compound & case & theory & remark & average bond-vector distortion on doping, cation layer 7 counted from the dopant side [Å] \\
\hline
free-standing α-Al$_{2}$O$_{3}$(0001) slab (corundum, R$\bar{3}$c) with 7 cation layers & indexed with a 4.8 × 4.8 × 13.0 Å unit cell, 2×2 lateral cell, unpassivated faces, 2 Mg at Al sites plus 1 vacant O site per 78 Å² cell, dopants in the next-to-outermost cation layer & r2SCAN+rVV10 & not checked against measurements & 0.00 \\